First-principles data

Compound, System, Theory, Remark, +1/-1 CTL relative to the GaN VBM [eV]
interstitial H near the interface of SiO2 with GaN of either polarity, "a-SiO2/GaN(000-1) (N face) interface 2, 3.4 Å into the a-SiO2, 1 O bonded at q = +1, 1 Ga bonded at q = -1", HISS, one site in one model; includes a wider rearrangement of the stack; the same calculation in HSE06 missed its lab check, 3.55